Simulation summary

Compound & Space group & Method & Result \\
\hline
MnFe2O2F4 & Pbcn & r2SCAN+U+rVV10 & site magnetic moment (max.) 4.23 μ_B; Js 0.00 T; magnetic energy difference ΔE = E_other − EFM (lowest-energy other order) -173 meV per magnetic atom \\
Rh3Ga & Pm-3m & r²SCAN & ΔEf -0.28 eV per atom \\
ordered SiSe0.5S1.5 & F222 & r2SCANh & volume per atom 26.9 Å3/atom \\
TlAcF6 & P2_1/m & GGA-PBEsol & D_calc 8.15 g cm⁻³ \\
V4IrGaC2 & P-6m2 & r²SCAN & D_calc 8.81 g cm⁻³; ΔE vs. competing phases 1 meV/atom; cohesion energy 6.10 eV per atom; N(EF) 0.51 per eV per atom \\
RbMo3Te3 & P6_3/m & r²SCAN & volume per atom 28.7 Å3/atom \\
α-Li3BO3 & - & r2SCAN+rVV10 & G-modulus 45.6 GPa; elastic modulus (E) 116 GPa \\
LiCoGeO4 & P4_122 & r2SCAN+U & theoretical band gap 3.43 eV \\
elpasolite-type Rb2NaAlF6 & - & TASK & TASK-calculated energy separation between the lowest direct gap and the fundamental gap 0.00 eV \\
AcBr3 & P6_3/m & HSE & theoretical band gap 5.17 eV \\
MgB2C2 & Pnnm & DD-r2SCANH & bandgap difference (lowest direct − fundamental, DD-r2SCANH) 0.44 eV \\
orthorhombic GeS & Pnma & rev-vdW-DF2 & layer exfoliation energy 27.2 meV Å⁻² \\